Task: estimate the r2SCAN+rVV10 shifted to the HSE06 gap result for Tl2SrZrSe4 (P2/m).
Answer: refractive index at long wavelengths 2.98, electronic permittivity 8.87, refractive index at 589 nm 3.67, birefringence at long wavelengths 0.397, birefringence at 589 nm 1.093 and onset of direct absorption at 1 per μm 1.63 eV

Q: What does r2SCAN shifted to the HSE06 gap give for lithium bismuth tungsten oxide (LiBiW2O8) (P2/c)?
A: The refractive index at long wavelengths is 2.25, the electronic permittivity is 5.06, the refractive index at 589 nm is 2.34, the birefringence at long wavelengths is 0.132, the birefringence at 589 nm is 0.161 and the Abbe number is 19.

Task: estimate the r2SCAN shifted to the HSE06 gap result for sodium chromium uranium oxide (Na4Cr3UO14) (P-1).
Answer: refractive index at long wavelengths 1.95, electronic permittivity 3.79, refractive index at 589 nm 2.02, birefringence at long wavelengths 0.022, birefringence at 589 nm 0.041 and Abbe number 18

Q: What does r2SCAN shifted to the HSE06 gap give for TlUO2(HSeO3)(SeO3) (P21/c)?
A: The refractive index at long wavelengths is 1.87, the electronic permittivity is 3.48, the refractive index at 589 nm is 1.91, the birefringence at long wavelengths is 0.077, the birefringence at 589 nm is 0.091 and the Abbe number is 26.

Task: estimate the r2SCAN shifted to the HSE06 gap result for Na2MgHfSe4 (P2/m).
Answer: refractive index at long wavelengths 2.51, electronic permittivity 6.29, refractive index at 589 nm 2.58, birefringence at long wavelengths 0.238, birefringence at 589 nm 0.427 and onset of direct absorption at 1 per μm 1.76 eV

Q: What does r2SCAN+rVV10 shifted to the HSE06 gap give for CHCl3 (Pnma)?
A: The refractive index at long wavelengths is 1.70, the electronic permittivity is 2.88, the refractive index at 589 nm is 1.72, the birefringence at long wavelengths is 0.149, the birefringence at 589 nm is 0.158 and the Abbe number is 52.

Q: What does r2SCAN+rVV10 shifted to the HSE06 gap give for C15H18BrNO3 (P21)?
A: The refractive index at long wavelengths is 1.70, the electronic permittivity is 2.90, the refractive index at 589 nm is 1.73, the birefringence at long wavelengths is 0.112, the birefringence at 589 nm is 0.125 and the Abbe number is 31.

Task: estimate the r2SCAN shifted to the HSE06 gap result for Y3ScO6 (R-3).
Answer: refractive index at long wavelengths 1.91, electronic permittivity 3.65, refractive index at 589 nm 1.94, birefringence at long wavelengths 0.007, birefringence at 589 nm 0.007 and Abbe number 44